compound & symmetry & system & functional & surface energy averaged over both terminations [J/m2] & mean tensile surface stress τ (in-plane average) [N/m] \\
\hline
SrRh$_2$F$_{11}$ (110) & I4/mcm, #140 & terminated by F (out of Rh$_2$F$_4$), with RhF$_4$ beneath and, on the other side, terminated by 4 F, with Rh$_2$F$_3$ (out of Rh$_2$F$_4$) and 4 F beneath & r2SCAN meta-GGA & 0.29 & 0.4 \\
Cr$_8$P$_5$ (011) & Amm2, #38 & CrP-terminated, with P beneath and, on the other side, P-terminated, with Cr beneath & r2SCAN meta-GGA & 1.29 & 0.8 \\